{"formula": "Cd₅Te₄Se", "sg": "P3m1, trigonal", "case": "(101̄0) slab", "xc": "r2SCAN+rVV10", "surface energy σ [J/m^2]": 0.3}
{"formula": "Zn₂SiTe₄", "sg": "I4̄2m, tetragonal", "xc": "r2SCAN+rVV10", "total magnetic moment per atom [Bohr magnetons per atom]": 0.0}
{"formula": "Cs₃SbH₂", "sg": "P1̄, triclinic", "xc": "DFT (r2SCAN)", "enthalpy of formation [eV/atom]": -0.4}
{"formula": "KSbB2O6", "sg": "Cc", "xc": "hybrid DFT (HSE06)", "calculated energy gap [eV]": 5.0}
{"formula": "InCoHf₂", "sg": "Fm3̄m, cubic", "xc": "DFT (r2SCAN)", "calculated energy gap [eV]": 0.0}
{"formula": "Cu₁₅YGd₄Ba₁₀O₃₅", "sg": "Pmmm, orthorhombic", "xc": "DFT (r2SCAN)", "ρ [g/cm3]": 6.91, "energy relative to competing phases [meV per atom]": 8, "atomisation energy per atom [eV/atom]": 5.09, "total density of states (TDOS) at E_F [per eV per atom]": 0.20}
{"formula": "Mo₂Dy₂O₇", "sg": "Fd3̄m, cubic", "xc": "PBEsol+DMFT at 600 K", "remark": "4f levels left out", "share of the density of states projected onto magnetic ions at the poorer gap edge in dynamical mean-field theory (0 if there is no gap or a wide band sets it) [%]": 0.00}
{"formula": "Th2Zn17-type Al₂Fe₁₅Sm₂", "xc": "DFT (r2SCAN)", "remark": "4f moments left out", "total magnetic moment per atom [Bohr magnetons per atom]": 1.9}